Simulation summary

When Sn substituting for As in La5In2As (space group I4/mcm) (1 in 4) is calculated with MACE-MPA-0 (machine-learned potential), the substitution energy E_sub is 0.69 eV.